Simulation summary

Calculations on SrYNO [P4/mmm] with BLYP yield a calculated minimum direct band gap of 0.853 eV.
Calculations on FeSi-type RuGe (+0.5% axial strain in the [110] direction) with r²SCAN yield a wavenumber of the lowest-lying optical phonon at the Brillouin zone centre (negative if imaginary) of 119.7 cm⁻¹.
Calculations on ordered Cs0.5Li0.5I [P4/nmm] with HSE06 yield a wavenumber of the lowest-lying optical phonon at the Brillouin zone centre (negative if imaginary) of 20.65 cm⁻¹.
Calculations on ordered Ge0.8Sn0.2Te [R-3m] with r²SCAN (remark: doubtful: the gap is so narrow that the bands may be crossed or inverted) yield a calculated minimum direct band gap of 0.061 eV.
With r²SCAN, we obtain for NiPtAl2 [P4/mmm] (+1.6% uniaxial strain along [001]) (remark: without LO-TO splitting) a highest Γ-point phonon frequency of 345 cm⁻¹.
With PBEsol, we obtain for Rh2CuAl [I4/mmm] (on the lattice of Pt2CuAl) (remark: without LO-TO splitting) a highest Γ-point phonon frequency of 275 cm⁻¹.
With PET-OMat-S (machine-learned potential), we obtain for Hf2N2Se [P6_3/mmc] (+1.5% (0001) biaxial strain) a mean atomic volume of 15.3 A^3/atom.
With PET-OMat-S (machine-learned potential), we obtain for ordered Sn0.5Ge0.5 [F-43m] (+3% (001) biaxial strain) a mean atomic volume of 30.9 A^3/atom.
Measurements on BiSeI (Pnma) find an optical gap of 1.32 eV (light polarised E perpendicular to c). Calculations on bismuth selenoiodide [C2/m] with r2SCAN+D4 yield a calculated band gap of 1.59 eV.
Calculations on CsLiMgS2 [C2/m] with GW (G0W0@PBEsol) yield a calculated band gap of 4.79 eV.
With HSE06, we obtain for Ti2W3 intermetallic [R-3m] (+2% (0001) biaxial strain) a mean atomic volume of 16.2 A^3/atom.
Calculations on Mg2Si [Fm-3m] (-1.2% uniaxial strain along [001]) with HSE06 yield a wavenumber of the lowest-lying optical phonon at the Brillouin zone centre (negative if imaginary) of 262.3 cm⁻¹.
Calculations on ordered Cd3BeSe2.5Te1.5 [P3m1] with HSE06 yield a mean atomic volume of 28.1 A^3/atom.
Calculations on AuSnSb [P3m1] (at 1.5 GPa) with r2SCAN+SOC yield a density of states N(E) averaged over approximately EF ± 0.2 eV of 0.413 states/eV per atom and a Fermi velocity averaged over the Fermi surface of 11.20 10⁵ m/s.
With HISS, we obtain for W2RhNi intermetallic [Pmm2] a density of states N(E) averaged over approximately EF ± 0.2 eV of 0.465 states/eV per atom and a Fermi velocity averaged over the Fermi surface of 5.933 10⁵ m/s.
With PBEsol, we obtain for NaLaTe2 [R3m] (remark: without LO-TO splitting) a highest Γ-point phonon frequency of 162 cm⁻¹.
Calculations on Sn3Ge2Si [I-4m2] with HSE06 yield a calculated band gap of 0.34 eV.
Calculations on Li2TlAsI6 [R-3] with HSE06 yield a calculated minimum direct band gap of 2.694 eV, a hole effective mass (harmonic mean over directions) of 0.536 mₑ, a Voigt–Reuss–Hill shear modulus of 6.75 GPa, a polycrystalline Young's modulus (Hill) of 16.91 GPa, an elastic stiffness c11 of 27.68 GPa and an elastic stiffness c12 of 8.15 GPa.
Calculations on the calcium palladium germanide CaPdGe [P6_3/mmc] with MACE-MPA-0 (machine-learned potential) yield a Voigt–Reuss–Hill shear modulus of 25.73 GPa, a polycrystalline Young's modulus (Hill) of 66.67 GPa, an elastic stiffness c11 of 134.6 GPa, an elastic stiffness c12 of 68.45 GPa, an elastic stiffness c13 of 45.07 GPa and an elastic stiffness c33 of 39.79 GPa.
With LDA, we obtain for ordered Sn0.2Ge0.8Se0.8Te0.2 [R3m] (-1.5% (0001) biaxial strain) (remark: doubtful: it relaxed to a cell whose proportions differ from the given one's by over 8%) an E(ε) − E(0) of 3.466 meV atom⁻¹ and a mean in-plane stress σ∥ (positive = tensile) of -1.611 GPa.
With PET-OMAD-S+D3(BJ) (machine-learned potential), we obtain for ordered Sc0.25Ga0.25Al0.5N [R3m] (+1.5% (0001) biaxial strain) an E(ε) − E(0) of 5.930 meV atom⁻¹ and a mean in-plane stress σ∥ (positive = tensile) of 5.455 GPa.
Calculations on ordered NaCd0.5Zn1.5Al0.5Ga0.5S4 [P1] with PBEsol (remark: without LO-TO splitting) yield a highest Γ-point phonon frequency of 444 cm⁻¹.
Calculations on Ca3La3AlGa2Si3 [C2] with r²SCAN yield a mean atomic volume of 26.3 A^3/atom.
Calculations on B4N2PAs [P3m1] (shear strain of +0.75% between the [11-20] and [0001] directions) with r²SCAN (remark: without LO-TO splitting) yield a highest Γ-point phonon frequency of 1003 cm⁻¹.